Computed values

PBEsol gives SrPd2H3 (Immm) a formation energy from the elements of -0.5 eV/atom. PBEsol, from the optical spectrum gives Na3Cu4S4 (P2/m) (wavelength: 633, thickness: 10) a Drude plasma frequency of 2.20 eV. r2SCAN+rVV10 gives ZrCl4 (P2/c) a static dielectric constant ε_0 of 6. G0W0 from r2SCAN (with r2SCAN's spin-orbit coupling added) predicts that Ra2P2S6 (R-3m) has a calculated lowest direct G₀W₀ quasiparticle gap including SOC of 4.12 eV and a lowest direct bandgap relative to the fundamental bandgap (one-shot GW with spin-orbit interaction) of 0.03 eV. r²SCAN predicts that Rb2ZrO3 (C2/m) has a formation energy from the elements of -2.6 eV/atom. r2SCAN+rVV10 predicts that AgAuBr4 (Ibam) has a net spin moment of 0.0 Bohr magnetons per atom. r2SCAN+rVV10 gives Tl2Te2Br (Amm2) a net spin moment of 0.0 Bohr magnetons per atom. As measured, CaHAsO4·2H2O (Cc) has a density of 2.68 g/cm³ (pharmacolite, monoclinic). r2SCAN+rVV10 predicts that pharmacolite (CaHAsO4·2H2O) has a crystallographic density D_x of 2.84 g/cm3, a ΔE vs. competing phases of 1 meV per atom and a cohesive energy of 4.22 eV/atom.